We ran optPBE-vdW on a (110) film of MnAl4 (about 9 Å thick ({210} on the underlying cubic axes), with Tl for the outermost Al) and found that its density of electronic states g(E) within roughly 0.2 eV on either side of the Fermi level is 0.562 states/eV per atom, its spin polarization around the Fermi energy is -8.07 % and its maximum spin magnetic moment on a single atom is 1.707 μB.